{"compound": "reaction IrCp(CO)2(g) + 23/2 N2O(g) → Ir(s) + 5 CO2(g) + 2 CO(g) + H2(g) + 23/2 N2(g) + 3/2 H2O(g)", "method": "ωB97M(2) with measured sublimation enthalpies", "remark": "the same calculation in ωB97M-V missed its lab check", "reaction enthalpy ΔH at T = 298 K [eV]": -33.75}
{"compound": "reaction Ru(cod)(CO)3(g) + 22 O3(g) → Ru(s) + 8 CO2(g) + 3 CO(g) + 22 O2(g) + 6 H2O(g)", "system": "cod: 1,5-cyclooctadiene", "method": "CCSD(T) with measured sublimation enthalpies", "reaction enthalpy ΔH at T = 298 K [eV]": -80.15}